{"formula": "Sc3RuAl3Ge2", "sg": "P-62m", "xc": "DFT (r2SCAN)", "unscreened plasma energy of free electrons [eV]": 1.94, "least unscreened plasma energy over polarisations [eV]": 1.67, "lowest plasmon [eV]": 16.51, "sunlight absorbed by an opaque piece [%]": 50, "daylight through a 10 nm film [%]": 24, "width of hyperbolic range [eV]": 0.00}
{"formula": "In₆GaBi₄", "sg": "#187", "xc": "r2SCAN+rVV10", "unscreened plasma energy of free electrons [eV]": 4.46, "least unscreened plasma energy over polarisations [eV]": 3.76, "lowest plasmon [eV]": 11.73, "plasmonic quality −ε1/ε2 at 633 nm": 0.95, "sunlight absorbed by an opaque piece [%]": 21, "daylight through a 10 nm film [%]": 14}
{"formula": "LaCuAl₄Ge₂", "sg": "#166", "xc": "DFT (r2SCAN)", "unscreened plasma energy of free electrons [eV]": 3.32, "least unscreened plasma energy over polarisations [eV]": 2.06, "lowest plasmon [eV]": 14.89, "sunlight absorbed by an opaque piece [%]": 50, "daylight through a 10 nm film [%]": 19, "width of hyperbolic range [eV]": 0.20}
{"formula": "Ta₂CN", "sg": "#123", "xc": "DFT (r2SCAN)", "unscreened plasma energy of free electrons [eV]": 9.32, "least unscreened plasma energy over polarisations [eV]": 9.20, "plasmonic quality −ε1/ε2 at 633 nm": 2.7, "sunlight absorbed by an opaque piece [%]": 16, "daylight through a 10 nm film [%]": 36, "width of hyperbolic range [eV]": 0.00}
{"formula": "Ti₂NiAl", "sg": "#123", "xc": "DFT (r2SCAN)", "unscreened plasma energy of free electrons [eV]": 3.66, "least unscreened plasma energy over polarisations [eV]": 2.81, "lowest plasmon [eV]": 15.66, "sunlight absorbed by an opaque piece [%]": 43, "daylight through a 10 nm film [%]": 19, "width of hyperbolic range [eV]": 0.00}
{"formula": "LaYbOs₂Si₂", "sg": "#99", "xc": "DFT (r2SCAN)", "unscreened plasma energy of free electrons [eV]": 2.63, "least unscreened plasma energy over polarisations [eV]": 2.54, "lowest plasmon [eV]": 16.17, "sunlight absorbed by an opaque piece [%]": 53, "daylight through a 10 nm film [%]": 32, "width of hyperbolic range [eV]": 0.00}
{"formula": "YHf2In4", "sg": "I4/mmm", "xc": "DFT (r2SCAN)", "unscreened plasma energy of free electrons [eV]": 3.67, "least unscreened plasma energy over polarisations [eV]": 3.22, "lowest plasmon [eV]": 13.28, "sunlight absorbed by an opaque piece [%]": 46, "daylight through a 10 nm film [%]": 24, "width of hyperbolic range [eV]": 0.00}
{"formula": "NpOs₂Si₂", "sg": "#139", "xc": "DFT (r2SCAN)", "unscreened plasma energy of free electrons [eV]": 3.79, "lowest plasmon [eV]": 18.29, "sunlight absorbed by an opaque piece [%]": 49, "daylight through a 10 nm film [%]": 32, "mean interband ε2 from 800 to 2500 nm": 29}
{"formula": "Pd3S4", "sg": "Fd-3m", "xc": "DFT (r2SCAN)", "unscreened plasma energy of free electrons [eV]": 1.92, "lowest plasmon [eV]": 4.76, "width of clear window above plasmon [eV]": 0.00, "plasmonic quality −ε1/ε2 at 633 nm": 0.31, "sunlight absorbed by an opaque piece [%]": 42, "daylight through a 10 nm film [%]": 28}
{"formula": "CaInTe₂", "sg": "#123", "xc": "r2SCAN+rVV10", "unscreened plasma energy of free electrons [eV]": 4.27, "least unscreened plasma energy over polarisations [eV]": 3.46, "lowest plasmon [eV]": 1.35, "interband onset [eV]": 1.56, "width of clear window above plasmon [eV]": 0.21, "sunlight absorbed by an opaque piece [%]": 59}
{"formula": "La₆GeSb₂Se₃", "sg": "#12", "xc": "r2SCAN+rVV10", "unscreened plasma energy of free electrons [eV]": 3.36, "least unscreened plasma energy over polarisations [eV]": 3.27, "lowest plasmon [eV]": 1.00, "width of clear window above plasmon [eV]": 0.00, "sunlight absorbed by an opaque piece [%]": 66, "daylight through a 10 nm film [%]": 49}
{"formula": "Sc₂MgZn₅", "sg": "#38", "xc": "DFT (r2SCAN)", "unscreened plasma energy of free electrons [eV]": 4.68, "least unscreened plasma energy over polarisations [eV]": 4.16, "lowest plasmon [eV]": 13.23, "plasmonic quality −ε1/ε2 at 633 nm": 0.40, "sunlight absorbed by an opaque piece [%]": 37, "daylight through a 10 nm film [%]": 30}
{"formula": "MnCo₂Zn₂", "sg": "#166", "xc": "DFT (r2SCAN)", "unscreened plasma energy of free electrons [eV]": 6.05, "least unscreened plasma energy over polarisations [eV]": 5.69, "lowest plasmon [eV]": 14.61, "sunlight absorbed by an opaque piece [%]": 41, "daylight through a 10 nm film [%]": 29, "width of hyperbolic range [eV]": 0.00}
{"formula": "Ti₅TaSn₂", "sg": "#139", "xc": "DFT (r2SCAN)", "unscreened plasma energy of free electrons [eV]": 2.95, "lowest plasmon [eV]": 17.35, "sunlight absorbed by an opaque piece [%]": 45, "daylight through a 10 nm film [%]": 20, "width of hyperbolic range [eV]": 0.00, "mean interband ε2 from 800 to 2500 nm": 35}
{"formula": "BaNiCuGa", "sg": "R3m", "xc": "DFT (r2SCAN)", "unscreened plasma energy of free electrons [eV]": 4.78, "least unscreened plasma energy over polarisations [eV]": 2.42, "lowest plasmon [eV]": 10.34, "plasmonic quality −ε1/ε2 at 633 nm": 0.29, "sunlight absorbed by an opaque piece [%]": 42, "daylight through a 10 nm film [%]": 38}
{"formula": "Fe₂IrPt", "sg": "#139", "xc": "DFT (r2SCAN)", "unscreened plasma energy of free electrons [eV]": 4.72, "least unscreened plasma energy over polarisations [eV]": 3.70, "lowest plasmon [eV]": 20.08, "sunlight absorbed by an opaque piece [%]": 36, "daylight through a 10 nm film [%]": 8, "width of hyperbolic range [eV]": 0.07}